When gaseous Hf(OtBu)3 (name: tris(tert-butoxo)hafnium) is calculated with binary-encounter-Bethe (BEB) theory on G0W0 levels//ωB97X-D3(BJ) (remark: not checked against measurements), the electron-impact TICS at 50 eV is 43.3 Å², the electron-impact TICS at 70 eV is 45.9 Å², the electron-impact TICS at 100 eV is 44.7 Å², the electron-impact TICS at 200 eV is 35.6 Å², the electron-impact TICS at 500 eV is 20.9 Å² and the electron-impact TICS at 1000 eV is 12.7 Å².
When gaseous AsHPh (name: hydrido(phenyl)arsenic) is calculated with binary-encounter-Bethe (BEB) theory on G0W0 levels//ωB97X-D3(BJ) (remark: not checked against measurements), the electron-impact TICS at 50 eV is 18.1 Å², the electron-impact TICS at 70 eV is 18.6 Å², the electron-impact TICS at 100 eV is 17.7 Å², the electron-impact TICS at 200 eV is 13.6 Å², the electron-impact TICS at 500 eV is 7.81 Å² and the electron-impact TICS at 1000 eV is 4.69 Å².
When gaseous HfH3 (name: hafnium trihydride) is calculated with binary-encounter-Bethe (BEB) theory on G0W0 levels//ωB97X-D3(BJ) (remark: not checked against measurements), the electron-impact TICS at 50 eV is 7.13 Å², the electron-impact TICS at 70 eV is 7.03 Å², the electron-impact TICS at 100 eV is 6.49 Å², the electron-impact TICS at 200 eV is 4.83 Å², the electron-impact TICS at 500 eV is 2.71 Å² and the electron-impact TICS at 1000 eV is 1.62 Å².
We ran binary-encounter-Bethe (BEB) theory on Hartree-Fock orbitals with an ωB97M-V threshold on gaseous CoCp(C4H6) (name: (butadiene)(cyclopentadienyl)cobalt) (remark: not checked against measurements; its ionization threshold is unsure) and found that its electron-impact TICS at 50 eV is 21.9 Å², its electron-impact TICS at 70 eV is 23.7 Å², its electron-impact TICS at 100 eV is 23.6 Å², its electron-impact TICS at 200 eV is 19.6 Å², its electron-impact TICS at 500 eV is 12.0 Å² and its electron-impact TICS at 1000 eV is 7.44 Å².
We ran binary-encounter-Bethe (BEB) theory on G0W0 levels//ωB97X-D3(BJ) on gaseous V(NH2)2 (name: diamidovanadium) (remark: not checked against measurements) and found that its electron-impact TICS at 50 eV is 10.2 Å², its electron-impact TICS at 70 eV is 10.8 Å², its electron-impact TICS at 100 eV is 10.6 Å², its electron-impact TICS at 200 eV is 8.64 Å², its electron-impact TICS at 500 eV is 5.22 Å² and its electron-impact TICS at 1000 eV is 3.21 Å².
When gaseous GaMe(OtBu) (name: (tert-butoxo)(methyl)gallium) is calculated with binary-encounter-Bethe (BEB) theory on G0W0 levels//ωB97X-D3(BJ) (remark: not checked against measurements), the electron-impact TICS at 50 eV is 19.0 Å², the electron-impact TICS at 70 eV is 20.1 Å², the electron-impact TICS at 100 eV is 19.7 Å², the electron-impact TICS at 200 eV is 15.9 Å², the electron-impact TICS at 500 eV is 9.57 Å² and the electron-impact TICS at 1000 eV is 5.91 Å².
We ran binary-encounter-Bethe (BEB) theory on Hartree-Fock orbitals with an ωB97M-V threshold on gaseous Mg(NH2)(NHtBu) (name: amido(tert-butylamido)magnesium) (remark: not checked against measurements) and found that its electron-impact TICS at 50 eV is 17.5 Å², its electron-impact TICS at 70 eV is 18.5 Å², its electron-impact TICS at 100 eV is 17.9 Å², its electron-impact TICS at 200 eV is 14.1 Å², its electron-impact TICS at 500 eV is 8.22 Å² and its electron-impact TICS at 1000 eV is 4.97 Å².
When gaseous Sc(MeCp)2 (name: bis(methylcyclopentadienyl)scandium) is calculated with binary-encounter-Bethe (BEB) theory on G0W0 levels//ωB97X-D3(BJ) (remark: not checked against measurements), the electron-impact TICS at 50 eV is 34.2 Å², the electron-impact TICS at 70 eV is 35.6 Å², the electron-impact TICS at 100 eV is 34.2 Å², the electron-impact TICS at 200 eV is 26.7 Å², the electron-impact TICS at 500 eV is 15.5 Å² and the electron-impact TICS at 1000 eV is 9.37 Å².